{"formula": "Ti6Al2N", "sg": "P-3m1, no. 164", "xc": "DFT-LDA", "density of states N(E) averaged over approximately E_F ± 0.2 eV [states/eV per atom]": 1.116}
{"formula": "MgY3N", "sg": "Pm-3m, no. 221", "xc": "HSE", "remark": "doubtful: the average over energy may be far from the value at the Fermi level itself, and can even change the other way", "density of states N(E) averaged over approximately E_F ± 0.2 eV [states/eV per atom]": 0.908}
{"formula": "YFe2Si2", "sg": "I4/mmm, no. 139", "xc": "MGGAC", "density of states N(E) averaged over approximately E_F ± 0.2 eV [states/eV per atom]": 0.861}
{"formula": "AlZr3", "sg": "Pmm2", "xc": "MS1", "density of states N(E) averaged over approximately E_F ± 0.2 eV [states/eV per atom]": 0.980, "mean Fermi velocity ⟨v_F⟩ [10⁵ m/s]": 2.429}
{"formula": "NbPdAl", "sg": "I4mm, no. 107", "xc": "HSE", "density of states N(E) averaged over approximately E_F ± 0.2 eV [states/eV per atom]": 0.289, "mean Fermi velocity ⟨v_F⟩ [10⁵ m/s]": 5.698}
{"formula": "Si3C", "sg": "Imm2, no. 44", "xc": "HSE", "density of states N(E) averaged over approximately E_F ± 0.2 eV [states/eV per atom]": 0.051}
{"formula": "ZrTa2Ti3", "sg": "P4/mmm, no. 123", "xc": "MS1", "density of states N(E) averaged over approximately E_F ± 0.2 eV [states/eV per atom]": 1.550}
{"formula": "CaLu2S3", "sg": "P-3m1, no. 164", "xc": "PBEsol+SOC", "density of states N(E) averaged over approximately E_F ± 0.2 eV [states/eV per atom]": 0.307}
{"formula": "VRh", "sg": "P2/m, no. 10", "case": "ε_biax = +1% in the (001) plane", "xc": "DFT-LDA", "density of states N(E) averaged over approximately E_F ± 0.2 eV [states/eV per atom]": 0.740, "energy relative to the unstrained structure [meV atom⁻¹]": 4.163, "average of the two in-plane principal stresses (tension taken as positive) [GPa]": 4.624}
{"formula": "TaAuAl", "sg": "I4mm, no. 107", "xc": "HSE", "density of states N(E) averaged over approximately E_F ± 0.2 eV [states/eV per atom]": 0.426, "mean Fermi velocity ⟨v_F⟩ [10⁵ m/s]": 4.879}
{"formula": "Sr2CuZnO4", "sg": "P4/mmm, no. 123", "case": "+2% biaxial strain in (001), no Poisson relaxation", "xc": "r²SCAN", "density of states N(E) averaged over approximately E_F ± 0.2 eV [states/eV per atom]": 0.091, "energy relative to the unstrained structure [meV atom⁻¹]": 8.674, "average of the two in-plane principal stresses (tension taken as positive) [GPa]": 4.166}
{"formula": "Pb3Ge7", "sg": "R3m, no. 160", "xc": "MS-PBEl", "density of states N(E) averaged over approximately E_F ± 0.2 eV [states/eV per atom]": 0.275}
{"formula": "HfRh6Ga", "sg": "P4/mmm", "xc": "r²SCAN", "density of states N(E) averaged over approximately E_F ± 0.2 eV [states/eV per atom]": 0.761}
{"formula": "HfNbV4", "sg": "F-43m, no. 216", "xc": "HISS+SOC", "density of states N(E) averaged over approximately E_F ± 0.2 eV [states/eV per atom]": 1.281}
{"formula": "Ag2SnTe3", "sg": "Imm2, no. 44", "xc": "r²SCAN", "density of states N(E) averaged over approximately E_F ± 0.2 eV [states/eV per atom]": 0.108}
{"formula": "YLiAu4", "sg": "R3m, no. 160", "xc": "r²SCAN", "density of states N(E) averaged over approximately E_F ± 0.2 eV [states/eV per atom]": 0.495, "isotropically averaged Drude plasma energy [eV]": 3.243, "in-plane Drude plasma frequency [eV]": 3.577, "c-axis Drude plasma frequency [eV]": 2.442, "directionally averaged resistivity–mean free path product [10⁻¹⁶ Ω m²]": 19.19, "ab-plane ρ × λ [10⁻¹⁶ Ω m²]": 15.77}
{"formula": "Hf5AlC2", "sg": "P-6m2, no. 187", "xc": "SCAN", "density of states N(E) averaged over approximately E_F ± 0.2 eV [states/eV per atom]": 0.364}
{"formula": "ZrWCoSi2", "sg": "I-4m2", "case": "+3% biaxial strain in the (110) plane", "xc": "HSE", "density of states N(E) averaged over approximately E_F ± 0.2 eV [states/eV per atom]": 0.294, "spin polarization around the Fermi energy [%]": -14.53, "largest single-site spin moment (m_max) [μ_B]": 2.104, "energy relative to the unstrained structure [meV atom⁻¹]": 33.06, "average of the two in-plane principal stresses (tension taken as positive) [GPa]": 11.17}
{"formula": "ZrNb2Si6", "sg": "C222, no. 21", "xc": "r²SCAN", "density of states N(E) averaged over approximately E_F ± 0.2 eV [states/eV per atom]": 0.215}
{"formula": "PtIn2", "sg": "Fm-3m, no. 225", "case": "ε_biax = +2.4% in the (111) plane", "xc": "HSE", "density of states N(E) averaged over approximately E_F ± 0.2 eV [states/eV per atom]": 0.336, "mean Fermi velocity ⟨v_F⟩ [10⁵ m/s]": 12.89, "average of the two in-plane principal stresses (tension taken as positive) [GPa]": 3.659}
{"formula": "Ca2La2Rh", "sg": "P4/mmm", "xc": "mBEEF", "density of states N(E) averaged over approximately E_F ± 0.2 eV [states/eV per atom]": 0.919}
{"formula": "Ni3Si", "sg": "P63/mmc", "xc": "WC", "density of states N(E) averaged over approximately E_F ± 0.2 eV [states/eV per atom]": 0.600}
{"formula": "Zr2Nb2CB3", "sg": "Cmmm, no. 65", "xc": "r²SCAN", "density of states N(E) averaged over approximately E_F ± 0.2 eV [states/eV per atom]": 0.239}
{"formula": "TaWMo3", "sg": "I4mm, no. 107", "xc": "DFT-LDA", "density of states N(E) averaged over approximately E_F ± 0.2 eV [states/eV per atom]": 0.398}